DFT results

| Crystal | Space group | Functional | Result |
|---|---|---|---|
| A-site-ordered perovskite YCu3Mn4O12 | Im-3 | r2SCAN+U | average partial charge on yttrium by Bader partitioning 2.25 e; average partial charge on copper by Bader partitioning 1.21 e; average partial charge on manganese by Bader partitioning 1.97 e; average partial charge on oxygen by Bader partitioning -1.15 e |
| SrCa2GeN | P4/mmm | r²SCAN | average partial charge on strontium by Bader partitioning 1.33 e; average partial charge on calcium by Bader partitioning 1.37 e; average partial charge on germanium by Bader partitioning -2.07 e; average partial charge on nitrogen by Bader partitioning -2.01 e |
| Zr$_{2}$Ir$_{3}$Si | No. 166 | r²SCAN | average partial charge on zirconium by Bader partitioning 1.70 e; average partial charge on iridium by Bader partitioning -1.39 e; average partial charge on silicon by Bader partitioning 0.76 e |
| kosnarite (KZr$_{2}$(PO$_{4}$)$_{3}$) | - | r²SCAN | average partial charge on potassium by Bader partitioning 0.90 e; average partial charge on zirconium by Bader partitioning 2.83 e; average partial charge on phosphorus by Bader partitioning 3.91 e; average partial charge on oxygen by Bader partitioning -1.52 e |